DFT results

RPBE//rev-vdW-DF2 run on Al(N(CH₃)₂)2I adsorbed on a (110)-oriented, aluminum-terminated Al₃Ta substrate (remark: the same calculation in rev-vdW-DF2 missed its lab check on binding energies) finished: ΔG of adsorption at 200 °C and a pressure of 10 Pa, harmonic adsorbate model = 0.06 eV, ΔG of adsorption at 300 °C and a pressure of 10 Pa, harmonic adsorbate model = 0.38 eV, ΔG of adsorption at 400 °C and a pressure of 10 Pa, harmonic adsorbate model = 0.71 eV
B2GP-PLYP-D3(BJ)//ωB97X-D3(BJ) run on gaseous HfCpH2, name: (cyclopentadienyl)dihydridohafnium (remark: not checked against measurements; a ground state's spin is unsure) finished: adiabatic electron affinity = 0.43 eV, negative-ion vertical detachment energy = 0.54 eV
harmonic transition-state theory on r2SCAN+rVV10//rev-vdW-DF2 run on AlCl₂* → AlCl* + Cl* on Cu(111) (remark: the same calculation in rev-vdW-DF2 missed its lab check on barriers) finished: log₁₀ of the forward rate constant kf (s⁻¹) at 200 °C = 9.9, log₁₀ of the forward rate constant kf (s⁻¹) at 300 °C = 10.4, log₁₀ of the forward rate constant kf (s⁻¹) at 400 °C = 10.7, 300 °C reverse rate constant per site at unit coverages, log10(k/s⁻¹) = 11.2
r2SCAN on r2SCAN+rVV10 geometries run on a free-standing (001) film of 6 cation layers cut from polar orthorhombic (Pca21) ZrO2, polar axis c, with 1 × (O replaced by 2 Cl) on each face per 27 Å² cell, faces named by its polarization as cut (remark: not checked against measurements) finished: parent-crystal ΔE vs. bulk monoclinic (P21/c) = 50.0 meV per cation
r2SCAN ΔSCF run on amorphous ternary oxide containing indium and gallium in a mole ratio of 1 to 1, Ga atom (with a share of the trapped electrons; neighbours O at 1.89, 1.93 and 1.96 Å; nearest metal In at 2.77 Å; 1.69 Å from the defect) at an O vacancy holding one H (charge -1; as H on metal; the missing O was bonded to 3 In and 1 Ga; nearest metals Ga at 1.7 Å, In at 1.8 Å, In at 2.5 Å, Ga at 3.6 Å and Ga at 3.7 Å) (remark: not checked against measurements; a learned potential made the glass; metals trap two of the electrons, and in HSE06 such forms are almost never as stable as charge +1; without the cell's charged background, about 0.2 eV higher per unit of positive charge) finished: XPS chemical shift ΔEb of the Ga 2p level relative to its mean in the defect-free film = -0.47 eV
r2SCAN+rVV10 run on amorphous TiO2 with 4.1 OH per nm², reaction C4H10O3P* + H2O → BuPO3H2 + OH* at a full inhibitor layer of butylphosphonic acid (bound by BuPO3H2 + OH* → PC4H10O3* + H2O; 3.4 per nm²), 1.46 nm² cell (remark: an unconfirmed saddle; one patch of a glass that a learned potential made; the saddle covers only an earlier part of the step; the saddle covers only part of the step; the top comes before the co-reactant splits) finished: transition-state Bader charge of the reacting Ti atom = 2.34 e, transition-state Bader charge of the reacting H atom = 0.57 e
PBEsol + Kubo-Greenwood run on Al₃Zr (I4/mmm), anti-site disordering, D023 structure, long-range order parameter 0.49, where 1 is ordered and 0 random, atoms at rest, averaged over directions (remark: not checked against measurements; a cell changed shape, which a film might not allow) finished: residual resistivity ρ0 = 129 μΩ·cm
scalar-relativistic r2SCAN run on isolated B⁰–N⁰ atom pair, lowest electronic state found, head-on collision, by centre-of-mass energy (remark: not checked against measurements) finished: closest-approach distance at 1 eV = 0.973 Å, closest-approach distance at 3 eV = 0.938 Å, closest-approach distance at 10 eV = 0.853 Å, closest-approach distance at 30 eV = 0.723 Å, closest-approach distance at 100 eV = 0.520 Å, closest-approach distance at 300 eV = 0.3308 Å
TASK run on B2 LiAg (remark: not checked against measurements) finished: ρλ at constant λ = 10.1 ×10⁻¹⁶ Ω m²
transition-state theory on rev-vdW-DF2//r2SCAN+rVV10 run on amorphous Si3N4 with 4.3 NH2 and 4.3 NH per nm², reaction [CHO2]* + Hf(NMe2)4 → NMe2* + [CHO2]Hf(NMe2)3 (Hf(NMe2)4 = tetrakis(dimethylamido)hafnium) at a full inhibitor layer of HCOOH (bound by HCOOH + NH2* → CHO2* + NH3; 4.3 per nm²), 1.16 nm² cell, gas at 10 Pa (remark: not checked against measurements; an unconfirmed saddle; its edge-sharing tetrahedra may be unusually reactive; one patch of a glass that a learned potential made; other bonds change too; the slab has a lower form; with estimated vibrations) finished: log10 of the net turnover frequency in s⁻¹ at 150 °C, neglecting competing reactions = -6.2, log10 of the net turnover frequency in s⁻¹ at 250 °C, neglecting competing reactions = -6.1, log10 of the net turnover frequency in s⁻¹ at 350 °C, neglecting competing reactions = -5.9
r2SCAN+rVV10 run on AlN (wurtzite), Ca content 33.3% and V content 16.7% of cation sites, stress-free, one quasi-random Al24Ca16V8N48 cell (remark: this method missed its lab check) finished: squared thickness-mode coupling factor k_t² = 2.5 %
RPBE ΔSCF on r2SCAN+rVV10 geometries run on clean NiAl(110) slab, C atom (in C2H3O; bonded to O and C, and to Ni of the surface) of reacted acetic acid (split into C2H3O (on Al and Ni) and OH (on Al and Ni)), coverage 1.08 per nm² (remark: its lab check passed, but had no case like this; other products may be lower) finished: C 1s core-level binding energy relative to EF (calibrated against one experimental peak) = 285.16 eV
r2SCAN on r2SCAN+rVV10 geometries run on low-cristobalite SiO₂ (101) facet terminated by single silanols at 4.9/nm², F atom (in C2H5F4W; bonded to W) of the adsorbed product of the step O-WF5* + BEt3 → O-WEtF4* + BEt2F (earlier: WF6 binds at O-H and loses F as HF), coverage 0.61 per nm² (remark: the product may have lower forms; less sure, as electrons probably drifted into a level that the hole pulls down) finished: final-state Bader charge of F, including the core-hole charge = 0.06 e, adsorbate Bader electron gain in the core-hole state (overstates charge transfer) = 0.15
r2SCAN+rVV10 run on Cl-terminated Si(100)-(2×1), one Cl per dimer atom, etch step (*Ge)2SiCl2 + HCl(g) → (*Ge)SiCl3 + *GeH (HCl breaking the Si-Ge back bond; once the site has reacted with 1 Cl2; Ge in place of three of the site's Si neighbours), 1.18 nm² cell (remark: includes the strain of a crowded layer) finished: Si-Cl separation at the saddle point (bond formed in the reaction) = 3.20 Å, Ge-H separation at the saddle point (bond formed in the reaction) = 1.73 Å, r(Cl-H) at the TS, bond broken = 1.78 Å, r(Si-Ge) at the TS, bond broken = 2.86 Å, lower bound for the TS imaginary mode (magnitude) = 642 cm⁻¹
ωB97M-V/C-PCM//B3LYP-D4 run on the aqueous cleavage of the Si-F bond of Si(SiH3)3-F (a cluster model of silicon after a halogen's etch) by water, 6 further explicit waters, in pure water, associative path (remark: this method missed its lab check; no saddle was found, so a constrained structure stands in for it) finished: Gibbs free energy of the first transition state (Si-O bond formation) relative to the separated reactants at 25 °C = 39.8 kJ mol⁻¹
r2SCAN+rVV10 run on layered hexagonal (held flat) ZnO with Ca on 4.17% of the cation sites, stress-free, one quasi-random Zn46Ca2O48 cell finished: V/N_cation = 22.75 Å3, c/a axial ratio = 1.298